Simulation summary

crystal	space group	method	result
U$_{3}$Fe$_{2}$Ge$_{7}$	Cmmm	r2SCAN meta-GGA	Ge 4s orbital occupancy per atom 1.3; centroid of the occupied Ge 4s PDOS (E$_{F}$ = 0) -8.70 eV; Ge 4p orbital occupancy per atom 2.6; centroid of the occupied Ge 4p PDOS (E$_{F}$ = 0) -3.20 eV
PtInSn	F$\bar{4}$3m	r2SCAN meta-GGA	Pt 5d orbital occupancy per atom 9.0; centroid of the occupied Pt 5d PDOS (E$_{F}$ = 0) -3.73 eV; In 5s orbital occupancy per atom 1.2; centroid of the occupied In 5s PDOS (E$_{F}$ = 0) -5.99 eV; In 5p orbital occupancy per atom 1.9; centroid of the occupied In 5p PDOS (E$_{F}$ = 0) -4.03 eV